Crystal & Symmetry & Case & Method & Defect formation energy ΔH$_D$,q (q = +1, E$_F$ = E$_V$) [eV] & Defect formation energy ΔH$_D$,q (q = 0, E$_F$ = E$_V$) [eV] & Defect formation energy ΔH$_D$,q (q = -1, E$_F$ = E$_V$) [eV] \\
\hline
GeAs2O4 & P21/c & Er on Ge's site, in the growth that favours it most & r²SCAN with HSE06 band edges & -0.82 & 1.36 & 3.71 \\